| crystal | space group | functional | result |
|---|---|---|---|
| Hf₂Ti₃Fe₂ | C2/m, No. 12 | r2SCAN | nearest neighbours (Ti–Fe) 2.42 Å; nearest neighbours (Hf–Fe) 2.61 Å |
| Sr3PdCu3 | C2/m | r2SCAN | nearest neighbours (Cu–Cu) 2.39 Å; nearest neighbours (Pd–Cu) 2.55 Å; nearest neighbours (Sr–Cu) 3.08 Å |
| ScCuIn₅ | P4/mmm, No. 123 | r2SCAN | nearest neighbours (Cu–In) 2.74 Å; nearest neighbours (In–In) 3.01 Å; nearest neighbours (Sc–In) 3.15 Å |
| BaNbS₃ | Pm3̄m, No. 221 | r2SCAN | nearest neighbours (Nb–S) 2.44 Å; nearest neighbours (Ba–S) 3.45 Å |
| PtTiS₄ | P2/m, No. 10 | r²SCAN+rVV10 | nearest neighbours (Pt–S) 2.39 Å; nearest neighbours (Ti–S) 2.43 Å |
| Zr₂PtGe₂ | C2/m, No. 12 | r2SCAN | nearest neighbours (Pt–Ge) 2.46 Å; nearest neighbours (Zr–Ge) 2.76 Å |
| La2PdAu3Sn4 | P-4m2 | r2SCAN | nearest neighbours (Au–Sn) 2.65 Å; nearest neighbours (Pd–Sn) 2.70 Å; nearest neighbours (La–Pd) 3.50 Å |
| ReP2O7 | P21 | r2SCAN | nearest neighbours (P–O) 1.51 Å; nearest neighbours (Re–O) 2.00 Å |